| formula | space group | system | method | remark | result |
|---|---|---|---|---|---|
| monoclinic hafnium oxide | P21/c | point defect Mo(i), spin magnetic moments of 1 and 2 μB in charge states +5 and +4, respectively | r2SCAN | the spin is unsure; an unsure charge correction; such values missed their lab check | emission width at 0 K (electron capture at charge +5) 0.51 eV |
| diamond cubic silicon | Fd-3m | (H(i)–Sn(Si)) defect complex, spin-polarized, total moment 0 μB at charge state +1 and 1 μB at charge state 0, not the lowest-energy structure but a metastable one at charge state 0 | HISS | one charge is never the lowest (negative U); such values missed their lab check | emission width at 0 K (hole capture at charge 0) 0.09 eV |
| wurtzite gallium nitride | - | point defect Ir(i), spin magnetic moments of 1 and 0 μB in charge states +2 and +1, respectively | HSE06 | one charge is never the lowest (negative U); such values missed their lab check | emission width at 0 K (electron capture at charge +2) 0.43 eV |
| 4H-silicon carbide | P63mc | point defect Mo(Si), Si_k site, net magnetic moment 1 μB when the charge is +1 and 2 μB when it is 0 | DD-r2SCAN | such values missed their lab check | emission width at 0 K (electron capture at charge +1) 0.40 eV; emission width at 0 K (hole capture at charge 0) 0.40 eV |
| β-Si3N4 | P63/m | Ge on N's site, on the N site with 3 Si neighbours at a mean 1.73 Å, net spin 0 μB at charge +1 and 1 μB at charge 0 | r2SCAN | one charge is never the lowest (negative U); such values missed their lab check | emission width at 0 K (electron capture at charge +1) 0.55 eV; emission width at 0 K (hole capture at charge 0) 0.44 eV |